Computed values

1. AlF on Al-terminated D0₂₃-ZrAl3(110): detailed balance with unit sticking on RPBE//rev-vdW-DF2 (remark: the same calculation in rev-vdW-DF2 missed its lab check on binding energies) log10 of the desorption rate constant in s⁻¹ (200 °C) 0.1, log10 of the desorption rate constant in s⁻¹ (300 °C) 2.8, log10 of the desorption rate constant in s⁻¹ (400 °C) 4.6
2. Al(N(CH3)2)2I adsorbed on Al/Cu-terminated η2-CuAl(001) (axes b < c < a): detailed balance with unit sticking on rev-vdW-DF2 (remark: this method missed its lab check on binding energies) log10 of the desorption rate constant in s⁻¹ (200 °C) -13.4, log10 of the desorption rate constant in s⁻¹ (300 °C) -7.6, log10 of the desorption rate constant in s⁻¹ (400 °C) -3.5
3. CH3I adsorbed on Sc/Si-terminated ScSi(010) (axes c < a < b): detailed balance with unit sticking on RPBE//rev-vdW-DF2 (remark: the same calculation in rev-vdW-DF2 missed its lab check on binding energies) log10 of the desorption rate constant in s⁻¹ (200 °C) 11.5, log10 of the desorption rate constant in s⁻¹ (300 °C) 12.0, log10 of the desorption rate constant in s⁻¹ (400 °C) 12.4
4. Cu(dmap)2 adsorbed on Al-terminated θ-CuAl2(001), dmap: 1-dimethylamino-2-propoxide: detailed balance with unit sticking on rev-vdW-DF2 (remark: this method missed its lab check on binding energies; a bond is so stretched that an adsorbate may be little more than its pieces) log10 of the desorption rate constant in s⁻¹ (200 °C) -31.0, log10 of the desorption rate constant in s⁻¹ (300 °C) -22.2, log10 of the desorption rate constant in s⁻¹ (400 °C) -16.0
5. Al(N(CH3)2)3 surface species on the Al-terminated (100) facet of NiAl: detailed balance with unit sticking on optB88-vdW//rev-vdW-DF2 (remark: the same calculation in rev-vdW-DF2 missed its lab check on binding energies) log10 of the desorption rate constant in s⁻¹ (200 °C) -17.6, log10 of the desorption rate constant in s⁻¹ (300 °C) -11.2, log10 of the desorption rate constant in s⁻¹ (400 °C) -6.8
6. NHNH adsorbate on Rh(100): detailed balance with unit sticking on rev-vdW-DF2 (remark: this method missed its lab check on binding energies) log10 of the desorption rate constant in s⁻¹ (200 °C) -14.6, log10 of the desorption rate constant in s⁻¹ (300 °C) -9.0, log10 of the desorption rate constant in s⁻¹ (400 °C) -5.1
7. Sc(Me-amd)3 adsorbed on Al/Sc-terminated Al3Sc(111), Me-amd: N,N'-dimethylacetamidinate: detailed balance with unit sticking on r2SCAN+rVV10//rev-vdW-DF2 (remark: the same calculation in rev-vdW-DF2 missed its lab check on binding energies) log10 of the desorption rate constant in s⁻¹ (200 °C) -5.7, log10 of the desorption rate constant in s⁻¹ (300 °C) -0.8, log10 of the desorption rate constant in s⁻¹ (400 °C) 2.6
8. cyclic C(CO)CHCHCHCH adsorbed on the Ir(100) surface: detailed balance with unit sticking on rev-vdW-DF2 (remark: this method missed its lab check on binding energies) log10 of the desorption rate constant in s⁻¹ (200 °C) -24.2, log10 of the desorption rate constant in s⁻¹ (300 °C) -16.7, log10 of the desorption rate constant in s⁻¹ (400 °C) -11.5
9. HfI3 on Hf/N-terminated HfN(100): detailed balance with unit sticking on RPBE//rev-vdW-DF2 (remark: the same calculation in rev-vdW-DF2 missed its lab check on binding energies) log10 of the desorption rate constant in s⁻¹ (200 °C) -11.5, log10 of the desorption rate constant in s⁻¹ (300 °C) -6.4, log10 of the desorption rate constant in s⁻¹ (400 °C) -2.8
10. Al(CH3CH(CH2)CH3)Cl2* on Al-terminated Ni2Al3(10-11): detailed balance with unit sticking on optB88-vdW//rev-vdW-DF2 (remark: the same calculation in rev-vdW-DF2 missed its lab check on binding energies) log10 of the desorption rate constant in s⁻¹ (200 °C) -9.2, log10 of the desorption rate constant in s⁻¹ (300 °C) -4.5, log10 of the desorption rate constant in s⁻¹ (400 °C) -1.2
11. Si(CH3)3(OCH(CH2N(CH3)2)(CH3)) adsorbed on Cu(111): detailed balance with unit sticking on rev-vdW-DF2 (remark: this method missed its lab check on binding energies) log10 of the desorption rate constant in s⁻¹ (200 °C) 9.3, log10 of the desorption rate constant in s⁻¹ (300 °C) 10.9, log10 of the desorption rate constant in s⁻¹ (400 °C) 11.9